Sc3Ga2Al2N7 [R-3m], on the lattice of Sc3In2Al2N7
functional: PET-OMat-S (machine-learned potential)
lowest ω_opt(Γ) (< 0 if imaginary): -157.3 cm^-1